Calculated properties

LiSrSb (Pnma, orthorhombic) was studied in r2SCAN+rVV10, where its shear modulus G equals 29 GPa and its elastic modulus (E) equals 70 GPa.
Within r2SCAN+rVV10, SnBi₆Sb₂Se (R3m, rhombohedral) is found to have a shear modulus G of 20 GPa and an elastic modulus (E) of 50 GPa.
Ti₁₂Ir₂PtSi (Fm3̄, cubic) was studied in r²SCAN, where its shear modulus G equals 52 GPa and its elastic modulus (E) equals 140 GPa.
Within r²SCAN, yttrium tungstate (Pba2, orthorhombic) is found to have a shear modulus G of 32 GPa and an elastic modulus (E) of 79 GPa.